Simulation summary

Hf₂AlGe₄ (hafnium aluminum germanide) in P4̄m2, W-on-Hf substitution (WHf), substitution level 1/8 | DFT-PBEsol | substitution energy 2.07 eV
Ti₄Pt₄GeSi₃ in I4̄2m, Sb-on-Si substitution (SbSi) (site 2 of 2), substitution level 1/6 | DFT-r2SCAN | substitution energy 1.33 eV
Cd₆HgSe₇ (cadmium mercury selenide) in R3m, Zn-on-Cd substitution (ZnCd) (site 4 of 6), substitution level 1/18 | DFT-HSE06 | substitution energy -0.12 eV
β-MoSi₂ in P6₂22, Na-on-Si substitution (NaSi), substitution level 1/18 | DFT-PBEsol | substitution energy 3.10 eV